Calculated properties

## Al8SbAs7 (F-43m), H substituting for As, ordered alloy, 24g site, 4 Al neighbours at a mean 2.47 Å
DD-RSH-CAM results
highest stable charge: 2 e

## gaseous SiMe(OH)2, name: dihydroxo(methyl)silicon
binary-encounter-Bethe (BEB) theory on G0W0 levels//ωB97X-D3(BJ) results
remark: not checked against measurements
electron energy at the peak of the ionization cross section: 78 eV